Pt$_{4}$CoNi in No. 123, 1 + 1 superlattice by PBEsol => density of states N(E) averaged over approximately E$_{F}$ ± 0.4 eV 1.268 states/eV per atom, spin polarisation in the vicinity of the Fermi level -34.25 %, largest on-site spin moment 1.954 μ_B, orbital part of the moment on the most strongly magnetic element 0.056 μ_B, G$_{H}$ 108.9 GPa, aggregate Young's modulus Y (VRH) 287.3 GPa
LaZrMn4 in F-43m, 1 + 1 superlattice by PBEsol => net magnetization 1.10 μB per atom
ordered TiNiSi$_{0.5}$Ge$_{0.5}$ in No. 11, 2 + 2 superlattice by HSE06 => calculated energy band gap 0.00 eV
NiZnGa in P42/mmc by HSE06 => calculated energy band gap 0.00 eV